DFT results

At the r²SCAN level, TiGa3Si2 [P6_322] shows a magnetic moment of 0.0 μ_B/atom.

According to r²SCAN, Zr3O [R-3c] has a magnetic moment of 0.0 μ_B/atom.

According to r²SCAN, SrInAlO4 [Cmcm] has a density of 5.22 g/cm^3, a formation energy ΔEcp relative to the most competing phases of 96 meV per atom and a cohesive energy Ec of 5.42 eV atom⁻¹.

At the r²SCAN+rVV10 level, NiAgZnBi2 [P1] shows a formation energy of 0.0 eV atom⁻¹.

At the r²SCAN+rVV10 level, La2Mg2Te5 [P-4m2] shows a volume per atom of 35 Å^3/atom.

At the r²SCAN+rVV10 level, the (11-23) surface of HgSb2S [R3m] (remark: perhaps lowered by a distortion) shows a surface formation energy of 0.3 J/m².

At the r²SCAN level, Lu2Fe9Ga (11-22) [P-6m2] shows a surface formation energy of 1.9 J/m².

At the r²SCAN+U level, bixbyite Ni2O3 shows a modulus of rigidity of 86 GPa and a Young's modulus of 224 GPa.

According to r²SCAN, BaZnSbTe4 [C2] has a magnetic moment of 0.0 μ_B/atom.

According to r²SCAN+U, CuFeSc2O5 [P-6m2] (remark: the magnetic order is undecided) has a maximum local magnetic moment of 3.84 μ_B, a μ0M of 0.18 T and an energy of the lowest non-ferromagnetic order relative to the ferromagnetic state of -232 meV per magnetic atom.

According to r²SCAN, PdGa2O5 [C2/m] has a volume per atom of 11 Å^3/atom.

At the r²SCAN+U+rVV10 level, Fe3(OH)9·H2O [P2_1] shows a formation energy of -1.3 eV atom⁻¹.

According to r²SCAN+rVV10, LiNbO3-type ZnSnO3 has a density of 6.91 g/cm^3 and a cohesive energy Ec of 4.56 eV atom⁻¹.

According to r²SCAN+U+rVV10, BiFe3O6 [Pna2_1] has a density of 6.55 g/cm^3 and a formation energy ΔEcp relative to the most competing phases of 50 meV per atom.

At the r²SCAN level, Ti2Mn3Fe [R-3m] shows a maximum local magnetic moment of 2.17 μ_B, a μ0M of 0.79 T and an absolute value of the spin polarization at EF of 52 %.

According to r²SCAN, V2Fe4BeSi [R-3m] has a compression modulus of 265 GPa.

According to r²SCAN, Zn2RhO4 [Imma] has a volume per atom of 11 Å^3/atom.

According to r²SCAN, ScAgC [P-1] has a magnetic moment of 0.0 μ_B/atom.

According to r²SCAN+rVV10, Bi2Sb [P-3m1] has a theoretical VBM–CBM gap of 0.0 eV.

According to r²SCAN+U, GeVO4 [P-1] has a density of 5.48 g/cm^3 and a formation energy ΔEcp relative to the most competing phases of 44 meV per atom.

According to r²SCAN, CrS [Cmcm] has a formation energy of -0.8 eV atom⁻¹. When CrS (phase not stated) is measured, the formation enthalpy is -155.64 kJ/mol (298 K).

According to r²SCAN+rVV10, LuY3Cu4Ge2Si2 [Cmcm] has a modulus of rigidity of 63 GPa and a Young's modulus of 157 GPa.

At the r²SCAN level, NbOF [P2/m] shows a density of 4.60 g/cm^3, a formation energy ΔEcp relative to the most competing phases of 61 meV per atom, a cohesive energy Ec of 6.17 eV atom⁻¹ and a density of states at the Fermi level of 0.12 per eV per atom.

At the r²SCAN level, CuMg4O5 [I4/mmm] shows a compression modulus of 173 GPa.